Simulation summary

[DFT-r2SCAN] C_i in the asymmetric Σ23 (40.5°) (5 1̄4 3)/(5̄ 1̄3 6) GB, bcc Mo, ML-potential energy ranking 25 of 82 (1 = lowest energy), solute loading 0.66 atoms per nm²: smallest distance between an carbon atom and any molybdenum atom = 2.00 Å, Bader partial charge on the C solute = -1.55 e, volume of the Voronoi polyhedron around the C solute = 9.9 Å3